Task: estimate the HSE06 on r2SCAN geometries result for a Zn atom (neighbours O at 2.02 and 2.09 Å; H at 1.63 and 1.70 Å; nearest metal Ga at 3.08 Å; 1.54 Å from the defect) at an O vacancy holding two H (charge 0; as two H on metals; the missing O was bonded to 1 Ga and 2 Zn; nearest metals Zn at 1.5 Å, Zn at 2.7 Å, Zn at 2.8 Å, Zn at 3.5 Å and Ga at 3.5 Å) in amorphous InGaZnO4 (a-InGaZnO4) (remark: such values missed their lab check; a learned potential made the glass; the structure isn't a minimum in HSE06; includes a lasting rearrangement of the glass).
Answer: quadrupole coupling C_Q of ⁶⁷Zn 14.4 MHz and field-gradient asymmetry η 0.10